Computed values

| crystal | system | method | remark | shortest adsorbate N–surface N bond length [angstrom] | shortest donor-H-to-acceptor distance in N-H···N hydrogen bonds from the surface [angstrom] |
|---|---|---|---|---|---|
| atomic N adsorbed on α-cristobalite SiO2(101) with 4.9 NH2 per nm² | coverage 0.61 per nm² | r2SCAN+rVV10 | the surface is metastable, as it has a lower form; at best metastable, as a reacted form is lower in r2SCAN+rVV10 | 1.43 | 1.79 |